Computed values

formula & symmetry & case & functional & magnetic moment [μ_B/atom] \\
\hline
orthorhombic MnFe₂ & Fmmm, orthorhombic & +0.8% biaxial strain in the (010) plane & DFT (PBE) & 1.7 \\